DFT results

Within r2SCAN+rVV10, an O atom (in C5H2F6O2; bonded to H and C; accepting an H bond from O, donating an H bond to O) of reacted hexafluoroacetylacetone (enol) (turned into C5H3F6O3 (with OH from the slab, on Ge)) on germanium (100) surface (2×1) whose dimers each carry one hydrogen atom and one OH group, with all the groups on the same side of the row (coverage 0.78 per nm²) (remark: other products may be lower) is found to have an O-H bond distance of 0.99 Å, an O-C bond distance of 1.35 Å, a d(H···A) of the H-bond accepted from O of 1.86 Å, a H···O distance as donor D in D–H···O of 1.73 Å and a vertical distance above the highest heavy atom of the adsorbate-free surface of 1.4 Å.